Y₂InGa₉N₁₂ (P1, No. 1) was studied in PBE, where its mean nearest-neighbour (NN) distance of yttrium for a coordination number of 4 equals 2.212 Å.
Y₄Ga₃AlN₈ (Pm, No. 6) was studied in PBE, where its mean nearest-neighbour (NN) distance of yttrium for a coordination number of 4 equals 2.253 Å.